Crystal; Case; Method; Remark; Result
amorphous indium gallium zinc oxide with an atomic ratio of In:Ga:Zn = 4:1:1; O atom (bonded to 4 In at 2.14 to 2.63 Å), melt-quench model no. 2, without defects; HSE06 on r²SCAN geometries; "such values missed their lab check; a learned potential made the glass"; NQCC C_Q for ¹⁷O -1.70 MHz
amorphous indium-zinc oxide (1:3 In:Zn); "O atom (bonded to 1 In and 3 Zn; 3.05 Å from the defect) (the higher in coupling of 2 such) at an O vacancy (charge 0; the missing O was bonded to 1 In and 3 Zn; nearest metals Zn at 1.4 Å, Zn at 1.8 Å, In at 2.0 Å, Zn at 2.5 Å and Zn at 3.1 Å)"; HSE06 on r²SCAN geometries; "such values missed their lab check; a learned potential made the glass; the structure isn't a minimum in HSE06"; NQCC C_Q for ¹⁷O 2.08 MHz
amorphous indium gallium zinc oxide with an atomic ratio of In:Ga:Zn = 2:1:1; "O atom (bonded to 2 In and 1 Zn; 3.16 Å from the defect) at an O vacancy (charge 0; the missing O was bonded to 4 In; nearest metals In at 1.7 Å, In at 1.9 Å, In at 2.4 Å, In at 2.7 Å and In at 3.6 Å)"; LAK on r²SCAN geometries; "such values missed their lab check; a learned potential made the glass"; NQCC C_Q for ¹⁷O 4.70 MHz
amorphous phase of InGaZnO4 (270 K/ps quench); "O atom (bonded to 1 In and 3 Zn; 2.84 Å from the defect) at an O vacancy holding one H (charge +1; as H on metal; the missing O was bonded to 1 In, 1 Ga and 2 Zn; nearest metals Zn at 1.6 Å, In at 2.2 Å, Zn at 2.6 Å, Ga at 3.1 Å and In at 3.4 Å)"; LAK on r²SCAN geometries; "such values missed their lab check; a learned potential made the glass; includes a lasting rearrangement of the glass"; NQCC C_Q for ¹⁷O 2.26 MHz
amorphous In-Ga oxide (In:Ga = 1:2); "O atom (bonded to 1 In and 2 Ga; 2.70 Å from the defect) at an O vacancy (charge 0; the missing O was bonded to 4 Ga; nearest metals Ga at 1.8 Å, Ga at 2.1 Å, Ga at 2.3 Å, Ga at 2.3 Å and Ga at 3.2 Å)"; HSE06 on r²SCAN geometries; "such values missed their lab check; a learned potential made the glass"; NQCC C_Q for ¹⁷O 5.39 MHz
amorphous indium gallium zinc oxide with an atomic ratio of In:Ga:Zn = 5:1:3; "O atom (bonded to 3 In and 1 Zn; 2.55 Å from the defect) at an O vacancy holding two H (charge +2; as one H on metal and a hydroxyl; the missing O was bonded to 3 In and 1 Zn; nearest metals In at 2.0 Å, In at 2.5 Å, In at 2.6 Å, Zn at 2.6 Å and In at 3.6 Å)"; LAK on r²SCAN geometries; "such values missed their lab check; a learned potential made the glass"; NQCC C_Q for ¹⁷O 1.44 MHz
amorphous indium gallium zinc oxide with an atomic ratio of In:Ga:Zn = 3:1:2; "O atom (bonded to 3 In and 1 Zn; 2.89 Å from the defect) at an O vacancy holding one H (charge +1; as H on metal; the missing O was bonded to 3 In and 1 Zn; nearest metals Zn at 1.8 Å, In at 2.1 Å, In at 2.5 Å, In at 2.6 Å and Zn at 3.6 Å)"; LAK on r²SCAN geometries; "such values missed their lab check; a learned potential made the glass; the sign means little, as η is near 1"; NQCC C_Q for ¹⁷O 2.48 MHz
amorphous indium gallium zinc oxide with an atomic ratio of In:Ga:Zn = 1:2:1; O atom (bonded to 2 In and 1 Ga at 1.89 to 2.17 Å), melt-quench model no. 2, without defects; HSE06 on r²SCAN geometries; "such values missed their lab check; a learned potential made the glass"; NQCC C_Q for ¹⁷O 4.14 MHz
amorphous indium gallium zinc oxide with an atomic ratio of In:Ga:Zn = 10:1:1; "O atom (bonded to 2 In and 1 Ga; 2.97 Å from the defect) at interstitial H (charge -1; as H on metal; nearest metals In at 1.9 Å, In at 2.3 Å, In at 2.9 Å, Ga at 3.1 Å and Ga at 3.4 Å)"; r2SCAN; "such values missed their lab check; a learned potential made the glass; usually not the lowest form at this charge"; "NQCC C_Q for ¹⁷O 6.32 MHz; η (EFG) 0.18"
amorphous In-Ga oxide (In:Ga = 3:1); "O atom (bonded to 3 In; 3.61 Å from the defect) at an O vacancy (charge +2; the missing O was bonded to 2 In and 1 Ga; nearest metals In at 2.1 Å, Ga at 2.4 Å, In at 2.8 Å, In at 3.1 Å and In at 3.5 Å)"; HSE06 on r²SCAN geometries; "such values missed their lab check; a learned potential made the glass; includes a lasting rearrangement of the glass"; NQCC C_Q for ¹⁷O 6.30 MHz
amorphous indium gallium zinc oxide with an atomic ratio of In:Ga:Zn = 1:1:2; O atom (bonded to 2 In and 2 Zn at 1.96 to 2.15 Å), melt-quench model no. 6, without defects; HSE06 on r²SCAN geometries; "such values missed their lab check; a learned potential made the glass"; NQCC C_Q for ¹⁷O -1.41 MHz
amorphous In-Ga-Zn oxide (In:Ga:Zn = 2:2:1); "O atom (of a hydroxyl; neighbours Zn at 2.02 Å (which has 4 O), In at 2.12 Å (5 O); H at 0.978 Å; 0.98 Å from the defect) at interstitial H (charge +1; as a hydroxyl; nearest metals Zn at 2.4 Å, In at 2.4 Å, Zn at 2.6 Å, Ga at 2.7 Å and Zn at 2.9 Å)"; r2SCAN; "such values missed their lab check; a learned potential made the glass"; "NQCC C_Q for ¹⁷O 6.68 MHz; η (EFG) 0.55"